derived from HSE06, and from the study of self-trapping (r2SCAN, with the carrier's self-interaction removed), with any spin-orbit correction gives ilmenite-type MgSnO3 (R-3) a theoretical energy gap, corrected for any spin-orbit coupling, minus the depth of the self-trapped hole (STH) state measured from the VBM of 2.70 eV.
derived from HSE06, and from the study of self-trapping (r2SCAN, with the carrier's self-interaction removed), with any spin-orbit correction gives AgCO$_{2}$ (P2$_{1}$/c) a theoretical energy gap, corrected for any spin-orbit coupling, minus the depth of the self-trapped hole (STH) state measured from the VBM of 3.15 eV.
derived from HSE06, and from the study of self-trapping (r2SCAN, with the carrier's self-interaction removed), with any spin-orbit correction gives Al$_{4}$CO$_{4}$ (Cmc2$_{1}$) a theoretical energy gap, corrected for any spin-orbit coupling, minus the depth of the self-trapped hole (STH) state measured from the VBM of 3.31 eV.
derived from HSE06, and from the study of self-trapping (r2SCAN, with the carrier's self-interaction removed), with any spin-orbit correction predicts that Na$_{6}$Pb$_{3}$P$_{4}$S$_{16}$ (R3m) has a theoretical energy gap, corrected for any spin-orbit coupling, minus the depth of the self-trapped hole (STH) state measured from the VBM of 1.84 eV.
derived from HSE06, and from the study of self-trapping (r2SCAN, with the carrier's self-interaction removed), with any spin-orbit correction gives NaBaYF$_{6}$ (P3) a theoretical energy gap, corrected for any spin-orbit coupling, minus the depth of the self-trapped hole (STH) state measured from the VBM of 4.56 eV.
derived from HSE06, and from the study of self-trapping (r2SCAN, with the carrier's self-interaction removed), with any spin-orbit correction predicts that MgCd$_{2}$O$_{3}$ (P$\bar{3}$m1) has a theoretical energy gap, corrected for any spin-orbit coupling, minus the depth of the self-trapped hole (STH) state measured from the VBM of 1.30 eV.
derived from HSE06, and from the study of self-trapping (r2SCAN, with the carrier's self-interaction removed), with any spin-orbit correction gives Mg3WN4 (Pmn21) a theoretical energy gap, corrected for any spin-orbit coupling, minus the depth of the self-trapped hole (STH) state measured from the VBM of 4.20 eV.
derived from HSE06, and from the study of self-trapping (r2SCAN+rVV10, with the carrier's self-interaction removed), with any spin-orbit correction gives AgZn$_{2}$BO$_{4}$ (I$\bar{4}$2m) a theoretical energy gap, corrected for any spin-orbit coupling, minus the depth of the self-trapped hole (STH) state measured from the VBM of 0.96 eV.